LDA predicts that Mn at the Σ9 (221)[1-10] symmetric tilt grain boundary in fcc Rh (substituting for Rh, 4.62 solute atoms per nm²) has a magnetic moment of the Mn solute of 2.75 μ_B.
LDA gives Mn substituting for Al at the Σ9 (221)[1-10] symmetric tilt grain boundary in CsCl-type NiAl (1.35 solute atoms per nm²) (remark: a lower structure may exist) a magnetic moment of the Mn solute of 3.12 μ_B.